| compound | system | theory | remark | energy relative to the polar form [meV per 5-atom cell] |
|---|---|---|---|---|
| monolayer Ga2S3 in the α-In2Se3 structure | in a form with sixfold metals and the middle anion centred (AbCaB), on the polar form's lattice | HSE06 on r²SCAN+rVV10 geometries | not checked against measurements | 488.29 |
| monolayer Ga2Se3 in the α-In2Se3 structure | in a form with sixfold metals and the middle anion centred (AbCaB), on its own relaxed lattice | DFT (LDA) | not checked against measurements; the gap closes away from the polar form, so it's sensitive to the k-mesh | 279.76 |
| α-phase In2Se3 monolayer | at -4% biaxial strain, in a form that is polar, but stacked as AbBaC, on the polar form's lattice | r²SCAN+rVV10 | not checked against measurements | 13.71 |
| monolayer In2S3 in the α-In2Se3 structure | at +4% biaxial strain, in a form with sixfold metals and the middle anion centred (AbCaB), on the polar form's lattice | DFT (PBEsol) | not checked against measurements | 181.54 |